First-principles data

Compound; Symmetry; Functional; Remark; Bulk modulus [GPa]
ordered Ge0.125Si0.875; Pmm2, No. 25; PBEsol; -; 91
Ag2HgS3SeSn; Cm, No. 8; PET-MAD-S 1.6 (machine-learned potential); -; 46
CuNi2Sn; I-4m2, No. 119; PET-OMat-S (machine-learned potential); -; 145
As3BGa2InP; Cm, No. 8; PET-OMat-S (machine-learned potential); -; 66
InNiRuSc; F-43m, No. 216; PBEsol; -; 155
Sr5MgSe5S; Cm; PBEsol; -; 48
AgCuSe3Si; P21, No. 4; PBEsol; -; 66
Al3NbTi2; Cmmm, No. 65; PBEsol; -; 132
chalcopyrite As2BeGe; -; PBEsol; -; 75
MgPd2SrZn2; P-3m1, No. 164; HSE06; -; 57
Ga2OTi6; Fm-3m, No. 225; PET-OMAD-S (machine-learned potential); -; 131
TiWNiAl; F-43m; HSE06; -; 177
Ag2HgSeSiTe3; Cm, No. 8; PET-OMat-S (machine-learned potential); -; 29
Br2ClH3I3K3; P1, No. 1; PBEsol; -; 6
GePtZr; P-6m2, No. 187; PET-OMat-S (machine-learned potential); -; 154
NiSi3VZr; Amm2, No. 38; HSE06; -; 153
Cl4Fr2Sn; I4/mmm, No. 139; PET-MAD-S 1.6 (machine-learned potential); -; 20
CdN2Si; I-42d, No. 122; PET-OMAD-S (machine-learned potential); -; 180
Au2B; P63/mmc; HSE06; -; 157
wolframite-type gallium tantalate; -; PBEsol; -; 212
MgScSi2; P4/mmm, No. 123; HSE06; -; 84
MgCdPb2N4; I-4; SevenNet-l3i5 (machine-learned potential); -; 101
GaOPSr; P3m1, No. 156; PBEsol; -; 74
As2Ba2CuLi; P-6m2, No. 187; PBEsol; -; 48
FeMnNb4Ta4; Cmmm, No. 65; PBEsol; doubtful: it relaxed to a cell whose proportions differ from the given one's by over 8%; 211
AuIn2Pd; Fm-3m, No. 225; PBEsol; -; 116
Pt4Pd3Au5; Cm; EAM (force field); -; 196
Nb3Pt2Ti3; Pmm2, No. 25; MACE-MPA-0 (machine-learned potential); -; 197
Ca2Sb2Sn; Immm, No. 71; PBEsol; -; 46
LuO6Sc3; R-3, No. 148; PBEsol; -; 147
ordered HgS0.25Se0.75; Cm, No. 8; MACE-MPA-0 (machine-learned potential); -; 41
HfMo2N4Nb; Pmm2, No. 25; PBEsol; -; 337